r2SCAN run on InGa4AlSb6 (Pmm2) finished: mean atomic volume = 30.0 Å³ per atom
r2SCAN run on SrAu5 (P6/mmm) finished: bulk modulus B = 104 GPa
SCAN0 run on MgGa2Se3Te (C2) finished: computed band gap = 3.19 eV
MACE-MPA-0 (machine-learned potential) run on Nb8AlCo3Mo4 (Pm-3m) (remark: without LO-TO splitting) finished: maximum zone-center phonon frequency (no LO-TO splitting) = 314 cm⁻¹
TM run on Ba4Zr3S10 (I4/mmm) finished: computed band gap = 0.55 eV
CHGNet 0.3.0 (machine-learned potential) run on Li2BaCd2Ge2 (R-3m), uniaxially strained by +2% along [1-100] finished: mean atomic volume = 23.8 Å³ per atom
PBEsol run on Be4MgTe5 (I-4m2) finished: formation enthalpy = -0.41 eV atom⁻¹
PBEsol+DMFT run on Co2C (Pnnm), uniaxially strained by -2.25% along [100] finished: highest long-lived on-site d-electron moment in the paramagnetic (PM) phase = 0.204 μ_B, largest instantaneous d-shell magnetic moment = 1.449 μ_B, m*/m_band = 1.495
PBEsol run on Pd3Si4 (R-3m) finished: mean atomic volume = 15.5 Å³ per atom
r2SCAN run on In5GaAs2Sb4 (Pm), uniaxially strained by +1% along [010] finished: density of states within about 0.4 eV of the Fermi energy = 0.460 states/eV per atom, ΔE vs. the undeformed cell = 0.475 meV atom⁻¹, uniaxial stress σ (positive in tension) = 0.535 GPa
PET-OMat-S (machine-learned potential) run on LaNiNb2O7Br (P4/mmm) finished: bulk modulus B = 137 GPa
r2SCAN run on Au4BSi (C2/m) finished: density of states within about 0.2 eV of the Fermi energy = 0.263 states/eV per atom
LDA run on KCaSbBr2Cl4 (C2) (remark: doubtful) finished: electron effective mass m* = 1.45 m_0
SCAN+rVV10 run on Sc2CI2 (R-3m), started as C2/m finished: harmonic average of the effective mass of holes over crystal directions = 0.348 m_0, relative energy E_rel (reference: P-3m1 structure) = 0.35 meV atom⁻¹
r2SCAN run on NbRhNi2 (P4/mmm) finished: density of states within about 0.2 eV of the Fermi energy = 0.427 states/eV per atom, mean magnitude of the group velocity on the Fermi surface = 2.550 10⁵ m/s, G_Hill = 117.0 GPa, Young's modulus E in the Hill approximation = 302.3 GPa, elastic constant C11 = 365.7 GPa, elastic constant C12 = 201.1 GPa
r2SCAN run on ReMoS4, ultrathin sheet finished: average nearest-neighbor distance ⟨dNN⟩ = 2.380 Å, geometric thickness (center to center of the outermost atoms) = 3.220 Å, lattice constant a = 5.481 Å, cell length b = 6.408 Å, average Re-site bond length (6 nearest neighbors) = 2.391 Å
r2SCAN run on La2Co2NiPt (Imm2) finished: mean atomic volume = 20.4 Å³ per atom
PBEsol run on NaCuMnSe2 (Cm), biaxial ε∥ = +0.8%, (001) plane finished: net magnetic moment μ = 0.00 Bohr magnetons per atom
WC run on CoCuIn (I4mm) finished: formation enthalpy = 0.24 eV atom⁻¹
HSE06+D3 run on CH6F6N3As (R-3m), keeping the CH6F6N3P lattice finished: computed lowest direct bandgap = 5.214 eV
PBEsol run on Cd2BiPSe6 (Cmc21) finished: computed lowest direct bandgap = 0.811 eV
LDA run on VPdAu (Pmmm), uniaxially strained by +1% along [001] finished: density of states within about 0.2 eV of the Fermi energy = 0.801 states/eV per atom
EAM (force field) run on WTa5Ag2 (P-4m2) finished: mean atomic volume = 18.3 Å³ per atom
HSE06 run on HfCoGe2 (P4/nmm) finished: elastic constant C33 = 212.9 GPa, elastic constant C44 = 108.3 GPa, Hill-averaged Poisson ratio = 0.236, longitudinal sound velocity vl (polycrystalline) = 5.145 km s⁻¹, transverse acoustic velocity vT in polycrystalline form = 3.025 km s⁻¹, elastic-constant Debye temperature TD = 399.6 K
BEEF-vdW run on Li2MnCl4 (I-4), parallel spin configuration finished: largest on-site spin moment = 4.433 μ_B
PET-OMAD-S (machine-learned potential) run on BaCa2Zn2CdSn (R3m) (remark: without LO-TO splitting) finished: maximum zone-center phonon frequency (no LO-TO splitting) = 202 cm⁻¹
MACE-MPA-0 (machine-learned potential) run on CrPd5Cu2 (I4/mmm) (remark: not the ground state) finished: formation enthalpy = -0.09 eV atom⁻¹
PET-OMat-S (machine-learned potential) run on Cu4CdHgCl8 (Amm2) finished: lowest zone-centre optic mode frequency (negative when imaginary) = 20.52 cm⁻¹
r2SCAN run on In4Al3P4As3 (R3m) finished: mean atomic volume = 24.5 Å³ per atom
PBEsol run on RbLiAg2Se2 (C2/m) finished: transverse acoustic velocity vT in polycrystalline form = 1.266 km s⁻¹, elastic-constant Debye temperature TD = 134.2 K
HSE06 run on SbAlBP3 (Imm2) finished: computed band gap = 0.00 eV
r2SCAN run on Cu3Al3SiSe8 (P-4) finished: mean atomic volume = 22.3 Å³ per atom